Calculated properties

Crystal  Symmetry  Method  Mean Bader basin volume (Tb) [Å³]  Mean Bader basin volume (V) [Å³]  Mean Bader basin volume (B) [Å³]
TbVB<sub>4</sub>  Pbam  r²SCAN  13.9  9.2  9.3